HSE06 predicts that Zn on In's site next to Zn on In's site in bixbyite In2O3 [Ia-3] (charge -1, spin 1/2, on the In site with 6 O at a mean 2.18 Å and the In site with 6 O at a mean 2.19 Å, about C1 symmetry, nucleus: In with 6 O at 2.15 to 2.26 Å, 4.06 Å from the atom with the most spin) (remark: this charge is never the stable one; the isotropic part lacks core polarization) has a smallest-magnitude principal value of the ¹¹⁵In hyperfine tensor of -42.3 MHz, a ¹¹⁵In A-tensor principal component (middle in magnitude) of -44.4 MHz and a largest-magnitude principal component of the indium-115 hyperfine interaction of -45.3 MHz.